r²SCAN predicts that LiBePO4 (No. 146) has an electronic contribution to the dielectric constant from r2SCAN of 2.52.

r²SCAN gives BaCd(CO3)2 (No. 167) an electronic contribution to the dielectric constant from r2SCAN of 2.83.

r²SCAN gives Tl2HgSnS4 (No. 121) an electronic contribution to the dielectric constant from r2SCAN of 7.62.

r²SCAN predicts that Sr(N3)2 (No. 97) has an electronic contribution to the dielectric constant from r2SCAN of 2.84.